First-principles data

Within r2SCAN, As1 Ca2 Cu4 P3 (P$\bar{4}$m2) is found to have a mean Bader effective charge Q$_B$ of Ca of 1.43 e, a mean Bader effective charge Q$_B$ of Cu of 0.10 e, a mean Bader effective charge Q$_B$ of As of -0.42 e and a mean Bader effective charge Q$_B$ of P of -0.96 e.
As4 Mg1 Ru6 (P$\bar{6}$m2) was studied in r2SCAN, where its mean Bader effective charge Q$_B$ of Mg equals 1.65 e, its mean Bader effective charge Q$_B$ of Ru equals -0.12 e and its mean Bader effective charge Q$_B$ of As equals -0.24 e.
Within r2SCAN, Al1 La1 Mg2 Pt4 (R$\bar{3}$m) is found to have a mean Bader effective charge Q$_B$ of La of 1.64 e, a mean Bader effective charge Q$_B$ of Mg of 1.60 e, a mean Bader effective charge Q$_B$ of Pt of -1.74 e and a mean Bader effective charge Q$_B$ of Al of 2.12 e.
Within r2SCAN, Ba2 In1 Mg4 Si3 (P$\bar{4}$m2) is found to have a mean Bader effective charge Q$_B$ of Ba of 1.18 e, a mean Bader effective charge Q$_B$ of Mg of 1.47 e, a mean Bader effective charge Q$_B$ of In of -1.19 e and a mean Bader effective charge Q$_B$ of Si of -2.35 e.
Ac2 Cs2 Pa1 S6 (C2/m) was studied in r2SCAN+rVV10, where its mean Bader effective charge Q$_B$ of Cs equals 0.82 e, its mean Bader effective charge Q$_B$ of Ac equals 2.07 e, its mean Bader effective charge Q$_B$ of Pa equals 2.25 e and its mean Bader effective charge Q$_B$ of S equals -1.34 e.
Cr1 Pd9 Sc2 (P4/mmm) was studied in r2SCAN, where its mean Bader effective charge Q$_B$ of Sc equals 1.67 e, its mean Bader effective charge Q$_B$ of Cr equals 1.01 e and its mean Bader effective charge Q$_B$ of Pd equals -0.48 e.
Within r2SCAN, Al6 N30 O2 Si18 Y1 (P1) is found to have a mean Bader effective charge Q$_B$ of Y of 2.10 e, a mean Bader effective charge Q$_B$ of Al of 2.52 e, a mean Bader effective charge Q$_B$ of Si of 3.19 e, a mean Bader effective charge Q$_B$ of O of -1.73 e and a mean Bader effective charge Q$_B$ of N of -2.37 e.
Ba1 O6 Pt1 Sr2 (P2$_1$/c) was studied in r2SCAN, where its mean Bader effective charge Q$_B$ of Ba equals 1.55 e, its mean Bader effective charge Q$_B$ of Sr equals 1.62 e, its mean Bader effective charge Q$_B$ of Pt equals 1.98 e and its mean Bader effective charge Q$_B$ of O equals -1.13 e.
Ag1 Cl1 In2 S3 (R$\bar{3}$m) was studied in r2SCAN, where its mean Bader effective charge Q$_B$ of Ag equals 0.46 e, its mean Bader effective charge Q$_B$ of In equals 1.47 e, its mean Bader effective charge Q$_B$ of S equals -0.91 e and its mean Bader effective charge Q$_B$ of Cl equals -0.68 e.
Within r2SCAN, Au1 Rh1 V6 (Pm$\bar{3}$) is found to have a mean Bader effective charge Q$_B$ of V of 0.67 e, a mean Bader effective charge Q$_B$ of Rh of -1.99 e and a mean Bader effective charge Q$_B$ of Au of -2.06 e.
Within r2SCAN+rVV10, Cl2 Pb2 S1 (P$\bar{3}$m1) is found to have a mean Bader effective charge Q$_B$ of Pb of 1.20 e, a mean Bader effective charge Q$_B$ of S of -1.09 e and a mean Bader effective charge Q$_B$ of Cl of -0.66 e.
Cu2 Ga1 Pd4 Sr1 (R$\bar{3}$m) was studied in r2SCAN, where its mean Bader effective charge Q$_B$ of Sr equals 1.37 e, its mean Bader effective charge Q$_B$ of Pd equals -0.54 e, its mean Bader effective charge Q$_B$ of Cu equals 0.06 e and its mean Bader effective charge Q$_B$ of Ga equals 0.69 e.
Within r2SCAN+rVV10, C$_3$H$_{18}$N$_3$Na$_3$O$_9$S$_3$ (R$\bar{3}$) is found to have a mean Bader effective charge Q$_B$ of Na of 0.89 e, a mean Bader effective charge Q$_B$ of C of 0.87 e, a mean Bader effective charge Q$_B$ of O of -1.26 e, a mean Bader effective charge Q$_B$ of N of -1.30 e, a mean Bader effective charge Q$_B$ of H of 0.60 e and a mean Bader effective charge Q$_B$ of S of -0.30 e.
Within r2SCAN+U, O8 Pu1 Rb3 V2 (P$\bar{3}$m1) is found to have a mean Bader effective charge Q$_B$ of Rb of 0.87 e, a mean Bader effective charge Q$_B$ of Pu of 2.21 e, a mean Bader effective charge Q$_B$ of V of 2.25 e and a mean Bader effective charge Q$_B$ of O of -1.16 e.
Within r2SCAN, P2 Pt1 Ti2 (P6$_3$/mmc) is found to have a mean Bader effective charge Q$_B$ of Ti of 1.52 e, a mean Bader effective charge Q$_B$ of Pt of -1.07 e and a mean Bader effective charge Q$_B$ of P of -0.98 e.
Ag5 Au4 Zn2 (P2/m) was studied in r2SCAN, where its mean Bader effective charge Q$_B$ of Ag equals 0.14 e, its mean Bader effective charge Q$_B$ of Au equals -0.44 e and its mean Bader effective charge Q$_B$ of Zn equals 0.53 e.
Within r2SCAN, La2 Sn1 Zn7 (P$\bar{4}$m2) is found to have a mean Bader effective charge Q$_B$ of La of 1.48 e, a mean Bader effective charge Q$_B$ of Zn of -0.36 e and a mean Bader effective charge Q$_B$ of Sn of -0.43 e.
Ca2 Pb1 Sn1 Te4 (P4/mmm) was studied in r2SCAN+rVV10, where its mean Bader effective charge Q$_B$ of Ca equals 1.48 e, its mean Bader effective charge Q$_B$ of Pb equals 0.75 e, its mean Bader effective charge Q$_B$ of Sn equals 0.72 e and its mean Bader effective charge Q$_B$ of Te equals -1.11 e.
Hg1 Rb6 Se4 (P6$_3$mc) was studied in r2SCAN+rVV10, where its mean Bader effective charge Q$_B$ of Rb equals 0.77 e, its mean Bader effective charge Q$_B$ of Hg equals 0.29 e and its mean Bader effective charge Q$_B$ of Se equals -1.23 e.
Within r2SCAN, KBe4P3 (P4/mmm) is found to have a mean Bader effective charge Q$_B$ of K of 0.80 e, a mean Bader effective charge Q$_B$ of Be of 1.62 e and a mean Bader effective charge Q$_B$ of P of -2.43 e.
Mn1 Pt3 Te8 (R$\bar{3}$m) was studied in r2SCAN+rVV10, where its mean Bader effective charge Q$_B$ of Mn equals 0.85 e, its mean Bader effective charge Q$_B$ of Pt equals -0.41 e and its mean Bader effective charge Q$_B$ of Te equals 0.05 e.
Within r2SCAN+rVV10, C$_5$HBrClN$_3$S (P2$_1$/c) is found to have a mean Bader effective charge Q$_B$ of C of 0.49 e, a mean Bader effective charge Q$_B$ of H of 0.13 e, a mean Bader effective charge Q$_B$ of N of -1.31 e, a mean Bader effective charge Q$_B$ of S of 1.54 e, a mean Bader effective charge Q$_B$ of Br of -0.01 e and a mean Bader effective charge Q$_B$ of Cl of -0.20 e.
Within r2SCAN, Al2 Pd2 Sr1 (I4/mmm) is found to have a mean Bader effective charge Q$_B$ of Sr of 1.39 e, a mean Bader effective charge Q$_B$ of Pd of -2.24 e and a mean Bader effective charge Q$_B$ of Al of 1.55 e.
BaMgPdGa (R3m) was studied in r2SCAN, where its mean Bader effective charge Q$_B$ of Ba equals 1.13 e, its mean Bader effective charge Q$_B$ of Mg equals 1.22 e, its mean Bader effective charge Q$_B$ of Pd equals -1.72 e and its mean Bader effective charge Q$_B$ of Ga equals -0.63 e.
Within r2SCAN, CsAgH2 (I-42d) is found to have a mean Bader effective charge Q$_B$ of Cs of 0.76 e, a mean Bader effective charge Q$_B$ of Ag of 0.02 e and a mean Bader effective charge Q$_B$ of H of -0.39 e.
Ca1 Hf3 O8 Rb2 (R3m) was studied in r2SCAN, where its mean Bader effective charge Q$_B$ of Rb equals 0.87 e, its mean Bader effective charge Q$_B$ of Ca equals 1.55 e, its mean Bader effective charge Q$_B$ of Hf equals 2.66 e and its mean Bader effective charge Q$_B$ of O equals -1.41 e.
Ba3MgSn2 (Ibam) was studied in r2SCAN, where its mean Bader effective charge Q$_B$ of Ba equals 1.13 e, its mean Bader effective charge Q$_B$ of Mg equals 1.33 e and its mean Bader effective charge Q$_B$ of Sn equals -2.36 e.
Within r2SCAN, K3Er2TmO6 (C2/m) is found to have a mean Bader effective charge Q$_B$ of K of 0.81 e, a mean Bader effective charge Q$_B$ of Er of 2.12 e, a mean Bader effective charge Q$_B$ of Tm of 2.13 e and a mean Bader effective charge Q$_B$ of O of -1.47 e.
Y3SiS2 (Immm) was studied in r2SCAN, where its mean Bader effective charge Q$_B$ of Y equals 1.77 e, its mean Bader effective charge Q$_B$ of Si equals -2.13 e and its mean Bader effective charge Q$_B$ of S equals -1.58 e.
Within r2SCAN, Ir4 Mo1 Nb3 (Pmmm) is found to have a mean Bader effective charge Q$_B$ of Nb of 1.30 e, a mean Bader effective charge Q$_B$ of Mo of 0.67 e and a mean Bader effective charge Q$_B$ of Ir of -1.14 e.
Within r2SCAN, Li1 O6 Os1 Sr3 (R$\bar{3}$c) is found to have a mean Bader effective charge Q$_B$ of Li of 0.91 e, a mean Bader effective charge Q$_B$ of Sr of 1.59 e, a mean Bader effective charge Q$_B$ of Os of 2.23 e and a mean Bader effective charge Q$_B$ of O of -1.32 e.
Within r2SCAN+U, O12 Rb2 U3 W1 (C2/m) is found to have a mean Bader effective charge Q$_B$ of Rb of 0.93 e, a mean Bader effective charge Q$_B$ of U of 2.95 e, a mean Bader effective charge Q$_B$ of W of 3.27 e and a mean Bader effective charge Q$_B$ of O of -1.17 e.